HSE06-D3(BJ)//r²SCAN+rVV10 predicts that the reaction H2(g) + F* → H* + HF(g) (exchange with a surface group; the two bonds swap partners) at a surface Si atom on F-covered Si(001)-2×1 (2.36 nm² surface cell) (remark: not checked against measurements) has an activation energy from the adsorbed state of 2.05 eV, a relative energy of the transition state (zero = separated reactants) of 1.98 eV, a ΔE‡_rev (adsorbed products) of 1.53 eV and an overall reaction barrier, maximum energy rise from any state to a subsequent state, including product desorption of 2.05 eV.

r²SCAN-D4//ωB97X-D3(BJ) gives gaseous CHF2 (name: difluoromethyl radical) an adiabatic ionization energy of 8.82 eV.

HSE06 + Boltzmann transport with a constant mean free path gives Ti3Pd5 in P4/mmm, #123 (r2SCAN lattice parameters and atomic positions) (remark: not checked against measurements; the lattice has imaginary phonons at 295 K in one or more functionals) a transverse orbital magnetoresistance ratio averaged over three axes for field times mean free path of 100 T nm of 2.4 %, a transverse orbital magnetoresistance ratio averaged over three axes for field times mean free path of 1000 T nm of 55 %, an orbital Δρ∥/ρ0 averaged over three axes at Bℓ = 100 T·nm of 0.86 % and an orbital Δρ∥/ρ0 averaged over three axes at Bℓ = 1000 T·nm of 12 %.

B3LYP-D4/C-PCM with no outer waters gives [CoF3(H2O)2]- in aqueous media (trigonal bipyramidal, quartet) a min. bond length (Co-F) of 1.938 angstrom, a maximum bond length r_max(Co–F) of 1.945 angstrom, a shortest cobalt–water bond length of 2.172 angstrom and a max. cobalt–water bond length r(Co–Ow) of 2.313 angstrom.

DD-r²SCAN gives Si on N's site in wurtzite AlN in P63mc (net spin 2 μB at charge +3 and 3 μB at charge +2) (remark: one charge is never the lowest (negative U); the spin is unsure; such values missed their lab check) an E(q = +3, Req of q = +2) − E(q = +3, Req of q = +3) of 1.64 eV and an E(q = +2, Req of q = +3) − E(q = +2, Req of q = +2) of 2.35 eV.

r²SCAN-D4//ωB97X-D3(BJ) predicts that the gas-phase dissociation HfCpBr → HfCp + Br (remark: not checked against measurements; a ground state's spin is unsure) has a bond strength (BDE, 0 K) of 4.93 eV.

r²SCAN with semicore states gives an In atom (bonded to 5 O at 2.02 to 2.36 Å) in In-Ga-Zn oxide (amorphous, 5:1:3 metal atomic ratio) (defect-free, melt-quenched sample 3) (remark: such values missed their lab check, which had only other elements; a learned potential made the glass) an indium-115 quadrupolar coupling C_Q of 224 MHz.

PBE0-D3(BJ)//ωB97X-D3(BJ) gives the gas-phase EI fragmentation pathway B2Cl4 + e⁻ → BCl2BCl + Cl⁺ + 2e⁻ (parent molecule: diboron tetrachloride) (remark: not checked against measurements) a thermodynamic threshold (T = 0 K) of 17.62 eV.

HSE06 on r²SCAN geometries gives an O atom (bonded to 3 In; 2.97 Å from the defect) at an O vacancy (charge +2; the missing O was bonded to 3 In and 1 Zn; nearest metals Zn at 1.9 Å, In at 1.9 Å, In at 2.6 Å, In at 2.9 Å and In at 3.0 Å) in In-Ga-Zn oxide (amorphous, 3:1:2 metal atomic ratio) (remark: such values missed their lab check; a learned potential made the glass) a ¹⁷O quadrupolar coupling constant C_Q of 5.85 MHz.

r²SCAN+rVV10//rev-vdW-DF2 predicts that CH2CCHCCH(a) → CHCCHCCH(a) + H(a) on the Mo(110) facet (remark: the same calculation in rev-vdW-DF2 missed its lab check) has an activation energy from the adsorbed reactant of 0.22 eV and an ETS relative to the gas-phase reactant of -6.28 eV.

HSE06 predicts that W on La's site in hexagonal La2O3 in P-3m1 (remark: a further charge may be stable) has a most positive stable charge state of 3 e and a lowest charge state that is stable of -3 e.

r2SCAN gives an H on metal at an O vacancy holding two H (charge 0) in In-Ga-Zn oxide (amorphous, 1:2:1 metal atomic ratio) (remark: such values missed their lab check, which had only other elements; a learned potential made the glass; some sites include a lasting rearrangement of the glass) a ²H nuclear quadrupole coupling constant C_Q (mean absolute value, 8 sites) of 0.058 MHz, a minimum magnitude of the ²H quadrupolar coupling constant C_Q over 8 sites of 0.040 MHz, a magnitude of the ²H NQCC C_Q, highest of 8 sites of 0.079 MHz and a 1σ scatter of absolute ²H C_Q values over 8 sites of 0.014 MHz.